Computed values

Crystal; Space group; System; Theory; Remark; Result
a-HfO2 with OH coverage of 6.7 nm⁻²; -; "surface Hf atom (bonded to 6 O, and to O of the adsorbate; 3.1 Å below the adsorbate-free surface's top heavy atom) beside intact adsorbed MoO2Cl2, areal coverage of 0.84 per square nanometer"; r²SCAN+rVV10; one small patch, and a learned potential made the glass; "shortest bond length Hf-O 2.05 Å; longest bond length Hf-O 2.22 Å; bond length Hf-O (to the adsorbate) 2.21 Å"
clean (0001) surface of ruthenium; -; "reaction C5H7O2* + H2 → Hacac + H* at a full inhibitor layer of acetylacetone (enol) (bound by Hacac → C5H7O2* + ½ H2; 2.5 per nm²), 1.57 nm² of surface per supercell"; RPBE//r²SCAN+rVV10; "r2SCAN+rVV10 missed its lab check on layers' densities and losses; the adsorbed molecule has a nearly broken bond"; activation barrier (from the adsorbed state) 0.38 eV
α-quartz SiO2; P3221; vacancy of O next to a vacancy of Si, net spin 0 μB at charge +2 and 1 μB at charge +1, in a metastable form at charge +1; DD-r²SCAN; one charge is never the lowest (negative U); "transition level above valence band (+2/+1) 5.06 eV; transition level below conduction band (+2/+1) 5.52 eV"
pair of neutral K and Cr atoms in vacuum; -; lowest electronic state found, relative to the separated-atom limit; scalar-relativistic Hartree-Fock; not checked against measurements; "interaction energy (1.8 Å apart) 5.761 eV; interaction energy (2 Å apart) 3.371 eV; interaction energy (2.2 Å apart) 2.082 eV; interaction energy (2.4 Å apart) 1.308 eV; interaction energy (2.6 Å apart) 0.806 eV; interaction energy (2.8 Å apart) 0.473 eV"
La on Zr's site in a stack of monoclinic ZrO2(010) between TiN(001) electrodes; -; 2.7 Å from the electrode's outer plane at interface 1, at a site bonded to 1 N + 6 O, 9.2×10¹³ per cm²; r2SCAN; one site in one model; "number of Bader electrons that the electrode gains from the defect -0.43; length of the La atom's shortest bond, to O 2.25 Å; Bader charge of the La atom 2.17 e"
missing oxygen atom in amorphous In-Ga-Zn oxide with In, Ga and Zn in the atomic ratio 4:2:3; -; sample mean; HSE06 + transition-state theory with r²SCAN prefactors; "a learned potential made the glass; not checked against measurements"; "log10 of the defect's diffusivity in cm²/s (charge +2, at 100 °C) -19.9; log10 of the defect's diffusivity in cm²/s (charge +2, at 200 °C) -15.9; log10 of the defect's diffusivity in cm²/s (charge +2, at 300 °C) -13.3; log10 of the defect's diffusivity in cm²/s (charge +2, at 400 °C) -11.4"
clean (110) surface of tungsten; -; "reaction HfCpCl3 → C5H4Cl3Hf* + H* (by C-H scission; HfCpCl3 = trichloro(cyclopentadienyl)hafnium) at a full inhibitor layer of butanethiol (bound by BuSH → C4H9* + S* + ½ H2; 2.7 per nm²), 1.48 nm² surface unit cell, gas-phase pressure of 10 Pa"; transition-state theory on optB88-vdW//r²SCAN+rVV10; "not checked against measurements; the inhibitors move aside, over an unknown barrier; with estimated vibrations"; "Arrhenius activation energy of the reaction from the adsorbed state (250 °C) 1.20 eV; log10 of the rate constant of the reaction from the adsorbed state in s⁻¹ (250 °C) 0.7; log10 of the reverse rate constant in s⁻¹ (250 °C) 3.5; log10 of the reaction probability per collision (250 °C) -9.5"
the gas-phase reaction ZnMe(NEtMe) → ZnHMe + MeN=CHMe; -; -; PBE0-D3(BJ); -; "magnitude of the transition state's imaginary frequency 655 cm-1; C-H distance in the transition state (breaking bond) 1.622 Å; Zn-N distance in the transition state (breaking bond) 2.068 Å; Zn-H distance in the transition state (forming bond) 1.684 Å"
silicon (100) surface, 2×1 dimer reconstruction, with one hydrogen atom on each dimer atom; -; reaction Si-H* + MoO2Br2 → Si-(MoO2Br2·H)*, 1.18 nm² of surface per supercell; rev-vdW-DF2//r²SCAN+rVV10; r2SCAN+rVV10 missed its lab check on barriers; "activation barrier (from the adsorbed state) 0.70 eV; transition-state energy (relative to the separated reactants) 0.29 eV"
gaseous RuOI⁺; -; singlet, cation of: iodooxoruthenium; ωB97X-D3(BJ); a ground state's spin is unsure; "Ru-O distance 1.576 Å; Ru-I distance 2.445 Å; I-Ru-O angle 131 degrees"
HCO* decomposition to CH* + O* over Co/Si-terminated CoSi(100) with 13.7 atoms/nm² of predeposited silicon; -; slab area 1.17 × 10⁻¹⁴ cm² per cell; optB88-vdW//rev-vdW-DF2; "the same calculation in rev-vdW-DF2 missed its lab check on clean surfaces' barriers; the surface itself rearranges; the barrier may be far too high, as the path may not begin at the reactant's lowest pose"; activation barrier from the adsorbed reactant 1.19 eV
anatase (titania); -; Mn_Ti defect, energetically preferred configuration in each charge state; HSE06; "the supercell may bias an open shell's anisotropy; not checked against measurements"; "lowest principal value of the elastic dipole (positive if it expands the crystal) (charge -2, Fermi level at the valence band top) 6.9 eV; middle principal value of the elastic dipole (positive if it expands the crystal) (charge -2, Fermi level at the valence band top) 13.8 eV; highest principal value of the elastic dipole (positive if it expands the crystal) (charge -2, Fermi level at the valence band top) 13.8 eV"
InGaZnO4 (IGZO); P2/m; N_O–F_O complex, Ga and Zn ordered in rows, charge +1, spin 1/2, on the O site with 2 Ga and 2 Zn at a mean 2.03 Å and the O site with 3 In and 1 Zn at a mean 2.12 Å, about Cs symmetry, nucleus: O with 2 Ga at 1.88 to 2.21 Å and 2 Zn at 1.96 to 1.98 Å, 2.79 Å from the atom with the most spin, mean of 2 alike; HSE06; -; "isotropic ¹⁷O hyperfine coupling a -14.2 MHz; axial ¹⁷O hyperfine coupling b (A∥ = a + 2b) -5.81 MHz; quadrupole coupling eQVzz/h of ¹⁷O 2.80 MHz; field-gradient asymmetry η 0.88; net spin on the atom (in its Voronoi cell) 0.031 electrons; net s spin on the atom (in its PAW sphere) 0.002 electrons"
the gas-phase dissociative ionization e⁻ + ReOBr → ReBr⁺ + O + 2 e⁻; -; -; r²SCAN-D4//ωB97X-D3(BJ); "not checked against measurements; includes a large, rough spin-orbit shift"; thermochemical threshold energy at 0 K 14.60 eV
ScSi (scandium monosilicide); Cmcm; 0.2 at% Sc above stoichiometry; r²SCAN + transition-state theory with r²SCAN vibrations; "this method missed its lab check on diffusion in compounds; a lower path may exist"; "Arrhenius activation energy at 300 °C of the net-transport (not tracer) diffusivity of whole formula units (along b) 4.50 eV; log10 of the net-transport (not tracer) diffusivity of whole formula units in cm²/s at 100 °C (along b) -61.4; log10 of the net-transport (not tracer) diffusivity of whole formula units in cm²/s at 300 °C (along b) -40.1; log10 of the net-transport (not tracer) diffusivity of whole formula units in cm²/s at 400 °C (along b) -34.3; prefactor of the net-transport (not tracer) diffusivity of whole formula units (along b) 0.3 cm²/s; activation volume of the net-transport (not tracer) diffusivity of whole formula units (along b) 1.35 atomic volumes"
gas-phase electron-impact dissociative ionization e + RuOCl4 → RuOCl3⁺ + Cl + 2e; -; -; CCSD(T)//ωB97X-D3(BJ); "not checked against measurements; some of this molecule's thresholds have a large triples correction"; thermochemical threshold energy at 0 K 11.40 eV
adsorbed (CH3)3CN on Si-terminated tetragonal MoSi2(112); -; -; RPBE//rev-vdW-DF2; the same calculation in rev-vdW-DF2 missed its lab check; formation energy (against CH4(g), NH3(g) and H2(g)) 3.59 eV
a free-standing (11-20) film of 10 cation layers cut from wurtzite (P63mc) ZnO; -; with 2 H2O taken up on each face per 29 Å² cell; r²SCAN+rVV10; "not checked against measurements; sensitive to the arrangement of H"; "mean bond length in cation layer 7 (counted from the face with the higher vacuum level) 1.969 Å; mean bond length in cation layer 8 (counted from the face with the higher vacuum level) 1.969 Å; mean bond length in cation layer 9 (counted from the face with the higher vacuum level) 1.972 Å; mean bond length in cation layer 10 (counted from the face with the higher vacuum level) 1.975 Å"
TaI4* on Al-terminated Al3Ta(110); -; -; detailed balance with unit sticking on RPBE//rev-vdW-DF2; the same calculation in rev-vdW-DF2 missed its lab check on binding energies; "log10 of the desorption rate constant in s⁻¹ (200 °C) -2.0; log10 of the desorption rate constant in s⁻¹ (300 °C) 1.4; log10 of the desorption rate constant in s⁻¹ (400 °C) 3.8"
CH3CH2I on the (110) surface of molybdenum precovered with 2.9 (CH3)3CN species per nm²; -; slab area 1.75 × 10⁻¹⁴ cm² per cell; RPBE//rev-vdW-DF2; "the same calculation in rev-vdW-DF2 missed its lab check on clean surfaces; the clean surface's cell may differ in width"; change in adsorption energy from the clean surface (positive if weaker) 0.99 eV
clean (111) surface of copper; -; "(cyclopentadienyl)tris(dimethylamido)hafnium adsorbed on a full inhibitor layer of 1-octanethiol (bound by OctSH → C8H17S* + ½ H2; 6.1 per nm²), 1.48 nm² surface unit cell, gas-phase pressure of 10 Pa"; transition-state theory on rev-vdW-DF2//r²SCAN+rVV10; "not checked against measurements; with estimated vibrations"; log10 of the equilibrium fractional coverage by the intact molecule, ignoring reactions (250 °C) -11.7
the aqueous cleavage of the Si-Si bond of SiH(SiH3)2-SiH3 (a cluster model of silicon) by H2F3⁻; -; 3 further explicit waters, etchant at 1 mol/L, an alternative to the lowest path found, direct path with no adduct; PBE0-D3(BJ)/SMD//B3LYP-D4; this method missed its lab check; Gibbs energy barrier at 25 °C (largest rise from the reactants or any minimum reached first) 121.4 kJ/mol
decomposition of surface-bound CH3CH(CH3)OH to surface-bound CH3CH(CH2)OH and hydrogen adatom on Rh(111); -; -; r²SCAN+rVV10//rev-vdW-DF2; "not checked against measurements; the slab's lower magnetic state isn't used"; reaction energy (each species adsorbed separately) -0.11 eV
gas-phase reaction Ir(C5Me5)(C2H4)2 → Ir(C5Me5)(C2H4) + C2H4; -; -; a collision-limit estimate on ωB97M(2)//PBE0-D3(BJ); not checked against measurements; "log10 of an upper bound on the high-pressure rate constant in s⁻¹ (200 °C) -4.0; log10 of an upper bound on the high-pressure rate constant in s⁻¹ (300 °C) 0.0; log10 of an upper bound on the high-pressure rate constant in s⁻¹ (400 °C) 2.7"